Q: What does DFT-r2SCAN give for a Ga atom (bonded to 4 O; 3.67 Å from the defect) at an O vacancy with one H 3.5 Å away (charge -1; as H on metal; the missing O was bonded to 1 Ga and 3 Zn; the metals nearest to the vacant site are Zn at 1.5 Å, Ga at 1.7 Å, Zn at 2.0 Å, In at 3.3 Å and Ga at 3.5 Å) in amorphous In-Ga-Zn oxide (In:Ga:Zn = 3:2:1) (remark: such values missed their lab check; a learned potential made the glass; metals trap two of the electrons, and in HSE06 such forms are almost never as stable as charge +1)?
A: The NQCC C_Q for Ga-71 is 17.3 MHz and the electric field gradient asymmetry parameter is 0.51.

Task: estimate the DFT-r2SCAN result for a Ga atom (bonded to 4 O; 3.93 Å from the defect) at interstitial H (charge -1; as H on metal; nearest metals Ga at 1.5 Å, Zn at 2.2 Å, Ga at 2.7 Å, Ga at 3.2 Å and Zn at 3.7 Å) in amorphous Ga-Zn-O with Ga:Zn = 2:1 (remark: such values missed their lab check; a learned potential made the glass; usually not the lowest form at this charge).
Answer: NQCC C_Q for Ga-71 16.8 MHz and electric field gradient asymmetry parameter 0.66

Task: estimate the HSE06 on r²SCAN geometries result for a Ga atom (neighbours O at 1.84, 1.86, 1.87 and 1.94 Å; nearest metal Ga at 2.97 Å; 2.35 Å from the defect) at interstitial H (charge +1; as a hydroxyl; nearest metals Ga at 2.3 Å, Ga at 2.8 Å, Ga at 2.9 Å, Zn at 2.9 Å and Ga at 3.1 Å) in amorphous Ga-Zn-O with Ga:Zn = 5:1 (remark: such values missed their lab check; a learned potential made the glass).
Answer: NQCC C_Q for Ga-71 -14.7 MHz and electric field gradient asymmetry parameter 0.87

Task: estimate the LAK on r²SCAN geometries result for a Ga atom (bonded to 5 O; to 6 O without the defect; 3.73 Å from the defect) at interstitial H (charge -1; as a hydroxyl; nearest metals Zn at 2.3 Å, Zn at 2.4 Å, Zn at 2.6 Å, Ga at 2.8 Å and Ga at 3.5 Å) in amorphous 1:2:1 indium-gallium-zinc oxide (remark: such values missed their lab check; a learned potential made the glass; metals trap two of the electrons, and in HSE06 such forms are almost never as stable as charge +1; includes a lasting rearrangement of the glass).
Answer: NQCC C_Q for Ga-71 14.8 MHz

Task: estimate the HSE06 on r²SCAN geometries result for a Ga atom (bonded to 4 O; 3.52 Å from the defect) at interstitial H (charge -1; as H on metal; nearest metals Ga at 1.8 Å, Zn at 1.8 Å, Zn at 2.8 Å, In at 2.9 Å and Ga at 3.1 Å) in amorphous In-Ga-Zn oxide (In:Ga:Zn = 1:3:2) (remark: such values missed their lab check; a learned potential made the glass; usually not the lowest form at this charge).
Answer: NQCC C_Q for Ga-71 -14.1 MHz

Q: What does HSE06 on r²SCAN geometries give for a Ga atom (bonded to 5 O; to 6 O without the defect; 2.33 Å from the defect) at an O vacancy (charge +2; the missing O was bonded to 3 Ga; nearest metals Ga at 2.0 Å, Ga at 2.0 Å, Ga at 2.3 Å, Ga at 2.8 Å and Ga at 3.0 Å) in amorphous In-Ga oxide (In:Ga = 1:5) (remark: such values missed their lab check; a learned potential made the glass)?
A: The NQCC C_Q for Ga-71 is -16.6 MHz.

Task: estimate the HSE06 on r²SCAN geometries result for a Ga atom (bonded to 4 O; 3.96 Å from the defect) at an O vacancy (charge +2; the missing O was bonded to 3 Ga; nearest metals Ga at 1.9 Å, Ga at 2.1 Å, Ga at 2.4 Å, Ga at 3.1 Å and In at 3.3 Å) in amorphous In-Ga oxide (In:Ga = 1:2) (remark: such values missed their lab check; a learned potential made the glass).
Answer: NQCC C_Q for Ga-71 -15.9 MHz

Q: What does DFT-r2SCAN give for a Ga atom (bonded to 4 O; 3.35 Å from the defect) at an O vacancy with one H 2.1 Å away (charge -1; as H on metal; the missing O was bonded to 2 In, 1 Ga and 1 Zn; the metals nearest to the vacant site are In at 1.3 Å, In at 2.1 Å, Ga at 2.3 Å, Zn at 2.7 Å and Ga at 3.4 Å) in amorphous InGaZnO4 (cooled at 3 K/ps) (remark: such values missed their lab check; a learned potential made the glass; metals trap two of the electrons, and in HSE06 such forms are almost never as stable as charge +1)?
A: The NQCC C_Q for Ga-71 is -21.0 MHz and the electric field gradient asymmetry parameter is 0.72.

Q: What does LAK on r²SCAN geometries give for a Ga atom (bonded to 4 O; 2.73 Å from the defect) at an O vacancy holding one H (charge -1; as H on metal; the missing O was bonded to 3 Ga; nearest metals Ga at 1.6 Å, Ga at 1.7 Å, Ga at 2.1 Å, Ga at 3.4 Å and Ga at 3.5 Å) in amorphous 1:4:1 indium-gallium-zinc oxide (remark: such values missed their lab check; a learned potential made the glass; metals trap two of the electrons, and in HSE06 such forms are almost never as stable as charge +1)?
A: The NQCC C_Q for Ga-71 is 15.2 MHz.

Task: estimate the DFT-r2SCAN result for a Ga atom (neighbours O at 1.82, 1.86 and 1.95 Å; H at 1.59 Å; nearest metal Zn at 2.95 Å; 1.59 Å from the defect) at an O vacancy holding one H (charge -1; as H on metal; the missing O was bonded to 2 Ga and 1 Zn; nearest metals Ga at 1.9 Å, Zn at 2.1 Å, Ga at 2.6 Å, Zn at 3.0 Å and Zn at 3.1 Å) in amorphous Ga-Zn oxide (Ga:Zn = 1:1) (remark: such values missed their lab check; a learned potential made the glass; metals trap two of the electrons).
Answer: NQCC C_Q for Ga-71 19.7 MHz and electric field gradient asymmetry parameter 0.62

Task: estimate the DFT-r2SCAN result for a Ga atom (bonded to 4 O; 3.59 Å from the defect) at interstitial H (charge -1; as a hydroxyl; nearest metals Ga at 2.3 Å, Zn at 2.6 Å, Zn at 2.7 Å, Ga at 2.7 Å and Ga at 3.4 Å) in amorphous Ga-Zn-O with Ga:Zn = 1:5 (remark: such values missed their lab check; a learned potential made the glass; metals trap two of the electrons, and in HSE06 such forms are almost never as stable as charge +1).
Answer: NQCC C_Q for Ga-71 -17.6 MHz and electric field gradient asymmetry parameter 0.88

Task: estimate the DFT-r2SCAN result for a Ga atom (bonded to 4 O; 3.04 Å from the defect) at an O vacancy (charge 0; the missing O was bonded to 3 In and 1 Ga; nearest metals In at 1.7 Å, Ga at 1.8 Å, In at 2.2 Å, In at 2.6 Å and Ga at 3.0 Å) in amorphous In-Ga-O with In:Ga = 1:1 (remark: such values missed their lab check; a learned potential made the glass; the sign means little, as η is near 1).
Answer: NQCC C_Q for Ga-71 -25.1 MHz and electric field gradient asymmetry parameter 0.92

Q: What does HSE06 on r²SCAN geometries give for a Ga atom (bonded to 5 O; 3.01 Å from the defect) at interstitial H (charge -1; as H on metal; nearest metals Ga at 1.6 Å, Ga at 1.8 Å, Ga at 2.8 Å, Ga at 2.8 Å and Ga at 3.0 Å) in am-Ga2O3 (remark: such values missed their lab check; a learned potential made the glass; usually not the lowest form at this charge; includes a lasting rearrangement of the glass)?
A: The NQCC C_Q for Ga-71 is -12.9 MHz.

Task: estimate the DFT-r2SCAN result for a Ga atom (neighbours O at 1.83, 1.89 and 1.90 Å; H at 1.53 Å; nearest metal Ga at 2.88 Å; 1.53 Å from the defect) at interstitial H (charge -1; as H on metal; nearest metals Ga at 1.5 Å, In at 2.5 Å, Ga at 2.6 Å, Ga at 3.1 Å and In at 3.4 Å) in amorphous In-Ga oxide (In:Ga = 2:1) (remark: such values missed their lab check; a learned potential made the glass; usually not the lowest form at this charge; includes a lasting rearrangement of the glass).
Answer: NQCC C_Q for Ga-71 -29.1 MHz and electric field gradient asymmetry parameter 0.27

Q: What does DFT-r2SCAN give for a Ga atom (bonded to 4 O; to 5 O without the defect; 2.56 Å from the defect) at an O vacancy (charge +2; the missing O was bonded to 3 In and 1 Ga; nearest metals In at 2.4 Å, In at 2.4 Å, In at 2.5 Å, Ga at 2.6 Å and Ga at 2.6 Å) in amorphous In-Ga-Zn oxide (In:Ga:Zn = 2:3:1) (remark: such values missed their lab check; a learned potential made the glass; includes a lasting rearrangement of the glass)?
A: The NQCC C_Q for Ga-71 is 10.4 MHz and the electric field gradient asymmetry parameter is 0.88.

Q: What does r²SCAN with semicore states give for a Ga atom (bonded to 5 O at 1.83 to 2.13 Å) in amorphous In-Ga-Zn oxide (In:Ga:Zn = 10:1:1) (defect-free, quenched sample 7) (remark: such values missed their lab check; a learned potential made the glass; the sign means little, as η is near 1)?
A: The NQCC C_Q for Ga-71 is 17.9 MHz.

Task: estimate the r²SCAN with semicore states result for a Ga atom (bonded to 6 O at 1.92 to 2.05 Å) in amorphous In-Ga-O with In:Ga = 3:1 (defect-free, quenched sample 6) (remark: such values missed their lab check; a learned potential made the glass).
Answer: NQCC C_Q for Ga-71 12.8 MHz

Task: estimate the LAK on r²SCAN geometries result for a Ga atom (bonded to 4 O; 3.55 Å from the defect) at an O vacancy (charge +2; the missing O was bonded to 2 In and 1 Zn; nearest metals In at 2.2 Å, In at 2.3 Å, Zn at 2.5 Å, Zn at 2.9 Å and Ga at 3.5 Å) in amorphous 2:1:2 indium-gallium-zinc oxide (remark: such values missed their lab check; a learned potential made the glass).
Answer: NQCC C_Q for Ga-71 -19.0 MHz

Q: What does DFT-r2SCAN give for a Ga atom (bonded to 4 O; to 5 O without the defect; 2.24 Å from the defect) at an O vacancy (charge 0; the missing O was bonded to 1 In and 2 Ga; nearest metals In at 1.6 Å, Ga at 1.7 Å, Ga at 2.2 Å, Zn at 3.4 Å and Zn at 3.5 Å) in amorphous 2:1:1 indium-gallium-zinc oxide (remark: such values missed their lab check; a learned potential made the glass)?
A: The NQCC C_Q for Ga-71 is 31.1 MHz and the electric field gradient asymmetry parameter is 0.24.

Task: estimate the LAK on r²SCAN geometries result for a Ga atom (bonded to 4 O at 1.83 to 1.91 Å) (the higher in coupling of 2 such) in amorphous 1:1:2 indium-gallium-zinc oxide (defect-free, quenched sample 8) (remark: such values missed their lab check; a learned potential made the glass).
Answer: NQCC C_Q for Ga-71 -7.7 MHz

Q: What does DFT-r2SCAN give for a Ga atom (bonded to 4 O; 3.60 Å from the defect) at an O vacancy holding one H (charge +1; as H on metal; the missing O was bonded to 2 In and 2 Zn; nearest metals In at 1.9 Å, Zn at 2.0 Å, Zn at 2.2 Å, In at 3.0 Å and Ga at 3.0 Å) in amorphous 1:1:4 indium-gallium-zinc oxide (remark: such values missed their lab check; a learned potential made the glass)?
A: The NQCC C_Q for Ga-71 is -26.8 MHz and the electric field gradient asymmetry parameter is 0.54.

Task: estimate the LAK on r²SCAN geometries result for a Ga atom (bonded to 4 O at 1.82 to 1.89 Å) in amorphous In-Ga-Zn oxide (In:Ga:Zn = 1:3:6) (defect-free, quenched sample 8) (remark: such values missed their lab check; a learned potential made the glass).
Answer: NQCC C_Q for Ga-71 -9.4 MHz